When interstitial N in bixbyite In2O3 in Ia-3 (net spin 1 μB at charge +4 and 0 μB at charge +3, in a metastable form at charge +3) is calculated with HISS (remark: the same atoms are lower as another defect; the host itself traps this carrier about as well; this method missed its lab check), the (4+/3+) CTL above the VBM is 0.90 eV and the (4+/3+) CTL below the CBM is 2.65 eV.
We ran HSE06 on the Zn_Ga-Be_Ga associate in beta-Ga₂O₃ (in its lowest form at each charge) (remark: not checked against measurements) and found that its acceptor ionization energy (0/-) is 1.43 eV, its pressure coefficient of the (0/-1) transition level relative to the valence band maximum is -26 meV/GPa and its pressure derivative of the (0/-1) level depth below the conduction-band minimum is 72 meV/GPa.
When Coᵢ in 2H-MoSe₂ is calculated with HSE06 (remark: a lower state may be missing; less sure for a partly filled d or f shell; a charge may not be stable; this method missed its lab check), the (+/0) CTL above the VBM is 1.10 eV, the donor ionization energy (+/0) is 0.31 eV, the acceptor ionization energy (0/-) is 1.30 eV and the (0/-) CTL below the CBM is 0.11 eV.
We ran r2SCAN on interstitial B in alpha-quartz SiO2 in P3221 (net spin 1 μB at charge 0 and 0 μB at charge -1, in a metastable form at charge 0) (remark: one charge is never the lowest (negative U); this method missed its lab check) and found that its acceptor ionization energy (0/-) is 3.61 eV and its (0/-) CTL below the CBM is 2.99 eV.
We ran r2SCAN on the Ti_Si-S_C associate in 4H-CSi (in its lowest form at each charge) (remark: not checked against measurements) and found that its (+/0) CTL above the VBM is 2.27 eV, its pressure coefficient of the (+1/0) transition level relative to the valence band maximum is 5 meV/GPa and its pressure derivative of the (+1/0) level depth below the conduction-band minimum is -2 meV/GPa.
When Sn_Pb in orthorhombic O₃PbZr (on the 4g site with 4 O neighbours at a mean 2.50 Å) is calculated with DD-RSH-CAM, the (0/4-) CTL above the VBM is 3.97 eV and the (0/4-) CTL below the CBM is 0.45 eV.
When C on Ge's site in Ge4SeS3 in P-1 (an ordered alloy, on the 2i site with 2 S + 1 Se neighbours at a mean 2.47 Å) is calculated with G0W0@r²SCAN + r²SCAN+rVV10 relaxation energies (remark: a charge may not be stable; not converged with the cell's size; not checked against measurements), the (2+/+) CTL above the VBM is 0.43 eV and the (+/0) CTL above the VBM is 0.86 eV.
When interstitial K in rock-salt PbSe in Fm-3m is calculated with HSE06 + a hydrogenic model with r²SCAN's band mass (remark: a lower state may be missing; the guest may have taken a host atom's site; spin-orbit coupling matters here, and is left out; this method missed its lab check), the (+/0) CTL above the VBM is 0.72 eV and the donor ionization energy (+/0) is 0.00 eV.
We ran r²SCAN with HSE06 band edges + a polaron self-interaction correction on B_Al in Al₇GaN₈ in Cm (an ordered alloy, on the 4b site with 4 N neighbours at a mean 1.89 Å) (remark: the host's gap may be too narrow) and found that its (+/0) CTL above the VBM is 0.83 eV and its donor ionization energy (+/0) is 4.40 eV.
We ran r2SCAN on Rh_Sn in rutile O₂Sn in P4₂/mnm (in its lowest form at each charge) (remark: not checked against measurements) and found that its (+/0) CTL above the VBM is 0.49 eV, its pressure coefficient of the (+1/0) transition level relative to the valence band maximum is 5 meV/GPa and its pressure derivative of the (+1/0) level depth below the conduction-band minimum is 48 meV/GPa.
We ran HSE06 on Ca_B in Al₇BN₈ in Cm (an ordered alloy) (remark: the host's gap may be too narrow; not checked against measurements) and found that its (+/0) CTL above the VBM is 0.13 eV, its donor ionization energy (+/0) is 4.91 eV, its acceptor ionization energy (0/-) is 0.50 eV and its (0/-) CTL below the CBM is 4.54 eV.
We ran r²SCAN+rVV10 on P on O's site in free-standing monolayer BiOCl (remark: such values missed their lab check) and found that its (2+/+) CTL above the VBM is 1.75 eV, its (2+/+) CTL below the CBM is 1.45 eV, its Fermi-level position of the +2/+1 charge-state transition, with the vacuum level as zero is -5.96 eV, its (-/2-) CTL above the VBM is 3.70 eV, its (-/2-) CTL below the CBM is -0.50 eV and its Fermi-level position of the -1/-2 charge-state transition, with the vacuum level as zero is -4.01 eV.
We ran DD-r²SCAN on V_O in rutile O₂Ti in P4₂/mnm (net spin 1 μB at charge +1 and 2 μB at charge 0) (remark: depends on the cell's size) and found that its (+/0) CTL above the VBM is 3.19 eV and its donor ionization energy (+/0) is 0.28 eV.
We ran r²SCAN+rVV10 on r²SCAN geometries on an extra Ir atom in amorphous InGaZnO4 (mean over cells' lowest sites) (remark: not checked against measurements; a learned potential made the glass; charge or spin leaves the guest in some cells; a charge between them is left out, as it didn't stay on the guest; inside a band) and found that its (3+/-) CTL above the VBM is 1.53 eV.
When Zn_Al in Al₄AsSb₃ in P4̄3m (an ordered alloy) is calculated with HSE06 (remark: spin-orbit coupling matters here, and is left out; may be too deep; not checked against measurements), the acceptor ionization energy (0/-) is 0.25 eV and the (0/-) CTL below the CBM is 1.18 eV.
We ran G0W0@r²SCAN + r²SCAN relaxation energies on Znᵢ in O₄SiZr in I4₁/amd (remark: a lower state may be missing; a charge may not be stable; the host's gap may be too narrow; not converged with the cell's size; not checked against measurements) and found that its (2+/+) CTL above the VBM is 5.68 eV and its (+/0) CTL above the VBM is 5.46 eV.
We ran DD-RSH-CAM on Na on Zn's site in ZnInGaO4 in R3m (remark: the carriers may be the host's own; a charge may not be stable; the host's gap may be too wide; this method missed its lab check) and found that its (+/0) CTL above the VBM is 1.60 eV and its donor ionization energy (+/0) is 2.89 eV.
When F_O in cubic O₃Sc₂ in Ia3̄ (net spin 1 μB at charge 0 and 0 μB at charge -1) is calculated with DD-r²SCAN, the acceptor ionization energy (0/-) is 6.03 eV and the (0/-) CTL below the CBM is 0.68 eV.
When Ag_Al in wurtzite AlN in P6₃mc (net spin 2 μB at charge 0 and 1 μB at charge -1) is calculated with HSE06, the acceptor ionization energy (0/-) is 1.72 eV and the (0/-) CTL below the CBM is 3.88 eV.
We ran r²SCAN with HSE06 band edges on Br on N's site in BN in F-43m (remark: an unsure finite-size correction; the host's gap may be too narrow) and found that its (2+/+) CTL above the VBM is 4.55 eV and its (2+/+) CTL below the CBM is 1.24 eV.
We ran HSE06 on the Sr_La-Hf_La associate in hexagonal La₂O₃ (in its lowest form at each charge) (remark: not checked against measurements) and found that its acceptor ionization energy (0/-) is 4.81 eV, its pressure coefficient of the (0/-1) transition level relative to the valence band maximum is 21 meV/GPa and its pressure derivative of the (0/-1) level depth below the conduction-band minimum is -15 meV/GPa.
We ran DD-RSH-CAM on W_Zn in MgSe₄Zn₃ in P4̄3m (an ordered alloy) (remark: spin-orbit coupling matters here, and is left out; less sure for a partly filled d or f shell) and found that its (2+/+) CTL above the VBM is 1.50 eV, its (2+/+) CTL below the CBM is 1.87 eV, its (+/0) CTL above the VBM is 2.21 eV, its donor ionization energy (+/0) is 1.16 eV, its acceptor ionization energy (0/-) is 3.18 eV and its (0/-) CTL below the CBM is 0.20 eV.
When the V_O-Al_Y associate in cubic O₃Y₂ (in its lowest form at each charge) is calculated with HSE06 (remark: its two charges lie on unlike sites or axes; not checked against measurements), the (2+/+) CTL above the VBM is 3.53 eV, the pressure coefficient of the (+2/+1) transition level relative to the valence band maximum is -13 meV/GPa and the pressure derivative of the (+2/+1) level depth below the conduction-band minimum is 42 meV/GPa.
When P_Te in Bi₃SbTe₆ in R3̄m (an ordered alloy, on the 6c site with 3 Bi neighbours at a mean 3.07 Å) is calculated with r²SCAN+rVV10 with HSE06 band edges + a hydrogenic model with r²SCAN's band mass (remark: spin-orbit coupling matters here, and is left out; this method missed its lab check), the acceptor ionization energy (0/-) is 0.00 eV and the (0/-) CTL below the CBM is 0.70 eV.
When the Ti_Mg-Sc_Mg associate in rocksalt MgO (in its lowest form at each charge) is calculated with r2SCAN (remark: not checked against measurements), the (+/0) CTL above the VBM is 4.72 eV, the pressure coefficient of the (+1/0) transition level relative to the valence band maximum is 8 meV/GPa and the pressure derivative of the (+1/0) level depth below the conduction-band minimum is 54 meV/GPa.
When V_Ga in GaSb-I (in its lowest form at each charge) is calculated with r2SCAN (remark: the spin is unsure; not checked against measurements), the (-/2-) CTL above the VBM is 0.16 eV, the pressure coefficient of the (-1/-2) transition level relative to the valence band maximum is 4 meV/GPa and the pressure derivative of the (-1/-2) level depth below the conduction-band minimum is 138 meV/GPa.
We ran HSE06 on Ir_Ge in rutile GeO₂ (in its lowest form at each charge) (remark: not checked against measurements) and found that its acceptor ionization energy (0/-) is 2.81 eV, its pressure coefficient of the (0/-1) transition level relative to the valence band maximum is 14 meV/GPa and its pressure derivative of the (0/-1) level depth below the conduction-band minimum is 39 meV/GPa.
We ran DD-RSH-CAM on Rh on Dy's site in Dy2O3 in Ia-3 (on the 8a site with 6 O neighbours at a mean 2.28 Å) (remark: less sure for a partly filled d or f shell; the host's gap may be too wide) and found that its (-/2-) CTL above the VBM is 4.99 eV and its (-/2-) CTL below the CBM is 1.74 eV.
We ran G0W0@r²SCAN + r²SCAN relaxation energies on Pb_Sc in Al₇N₈Sc in Cm (an ordered alloy) (remark: spin-orbit coupling matters here, and is left out; a charge may not be stable; the host's gap may be too narrow; not converged with the cell's size; not checked against measurements) and found that its (+/0) CTL above the VBM is 3.97 eV and its acceptor ionization energy (0/-) is 4.05 eV.
We ran DD-r²SCAN on the Si_In-O_P associate in ZB InP (in its lowest form at each charge) and found that its (2+/0) CTL above the VBM is 0.71 eV, its pressure coefficient of the (+2/0) transition level relative to the valence band maximum is -66 meV/GPa and its pressure derivative of the (+2/0) level depth below the conduction-band minimum is 154 meV/GPa.
When Wᵢ in AlAs₈Ga₇ in F4̄3m (an ordered alloy) is calculated with r²SCAN with HSE06 band edges (remark: a lower state may be missing; spin-orbit coupling matters here, and is left out; less sure for a partly filled d or f shell), the (2+/+) CTL above the VBM is 0.38 eV, the (2+/+) CTL below the CBM is 1.11 eV, the (+/0) CTL above the VBM is 0.84 eV and the donor ionization energy (+/0) is 0.65 eV.
When Sc on Ta's site in ferroelectric LiTaO3 in R3c is calculated with DD-RSH-CAM (remark: less sure for a partly filled d or f shell), the (4+/3+) CTL above the VBM is 1.14 eV, the (4+/3+) CTL below the CBM is 5.40 eV, the (3+/+) CTL above the VBM is 1.89 eV and the (3+/+) CTL below the CBM is 4.65 eV.